Computed values

Within HSE06 on r²SCAN+rVV10 geometries, Al in place of Hf at the 180° domain wall on (010) in polar orthorhombic (Pca21) Hf0.5Zr0.5O2 (with the tetragonal pattern kept and the polar layers in register, cations ordered in planes that alternate along c, at +1% biaxial strain across the polar axis, charge -1, defect at (0, 0, 0) of the non-polar parent's cell, one defect per 53 Å² of wall) (remark: not checked against measurements; uncorrected for its images' field, which can attract the wall) is found to have an absolute value of the defect energy difference between the two domains of 0.001 eV.

Y in place of Hf paired with a vacancy of O at the 180° domain wall on (100) in polar orthorhombic (Pca21) HfO2 (with the tetragonal pattern reversed and the polar layers in register, charge +1, defect at (0, 0, 0) and (-0.25, -0.25, 0.25) of the non-polar parent's cell, 3-fold O site, one defect per 51 Å² of wall) was studied in HSE06 on r²SCAN+rVV10 geometries (remark: not checked against measurements; uncorrected for its images' field, which can attract the wall), where its absolute value of the defect energy difference between the two domains equals 0.001 eV.